We ran r²SCAN+rVV10 on RuCp2 adsorbed on amorphous Si3N4 with 4.3 F and 4.3 NH per nm² (coverage 0.86 × 10¹⁴ cm⁻², molecular state) (remark: one small patch, and a learned potential made the glass; the surface is metastable, as it has a lower form) and found that its minimum nonbonded Ru(ads)···H(surf) distance is 2.76 Å.